formula, symmetry, case, theory, nearest-neighbor W-Si distance (charge state +1) [Å], nearest-neighbor W-Si distance (charge state 0) [Å]
diamond cubic Si, Fd-3m, interstitial W, DD-RSH-CAM, 2.41, 2.41